Calculated properties

We ran SCAN on PbHgS2 in I-42d (remark: doubtful: it includes the strain energy of another functional's geometry) and found that its formation energy is -0.28 eV per atom.
We ran r²SCAN on SrPtF6 in Fm-3m, No. 225 ((001) biaxial strain, ε = +4.5%) and found that its energy relative to the unstrained cell is 27.28 meV/atom and its mean in-plane stress, positive in tension is 4.439 GPa.
We ran TM on Zr4Ir2Co in R-3m, No. 166 and found that its computed band gap is 0.00 eV.
When FeAuSb4 in P2/m (-3% biaxial strain in the (001) plane) is calculated with v2-sregTM, the density of states within about 0.2 eV of the Fermi level is 0.387 states/eV per atom.
We ran HSE06+D3 on Ge2S3H2 in R-3, No. 148 (at a pressure of 1.5 GPa) and found that its computed band gap is 3.39 eV.
When Sn5SSe3Te in I4mm, No. 107 is calculated with HSE, the computed band gap is 0.20 eV.
We ran GGA-PBEsol on Sc2CoGa in P4/mmm, No. 123 and found that its density of states within about 0.2 eV of the Fermi level is 0.533 states/eV per atom, its mean Fermi velocity is 3.935 10⁵ m/s, its spin polarisation near the Fermi level is 11.76 %, its shear modulus (Hill average) is 49.64 GPa, its Young's modulus (Hill average) is 128.0 GPa and its elastic constant C11 is 163.2 GPa.
When CoNi7 in I4/mmm, No. 139 is calculated with vdW-DF2, the net magnetic moment is 0.72 μB per atom.
When V4TiC5 in R-3m, No. 166 ((0001) biaxial strain, ε = +2%) is calculated with r²SCAN, the volume is 9.4 Å³ per atom.
When CoAl2SeO8 in Cmmm, No. 65 is calculated with GGA-PBEsol, the net magnetic moment is 0.08 μB per atom.
When MgCd5S3Te3 in P3m1 (on the lattice of MgZn5S3Te3) is calculated with GGA-PBEsol (remark: doubtful: the gap is so narrow that the bands may be crossed or inverted), the computed band gap is 0.09 eV.
We ran WC on BaMgC2N4 in R-3m (remark: doubtful) and found that its hole mass (harmonic mean over directions) is 0.989 m_e.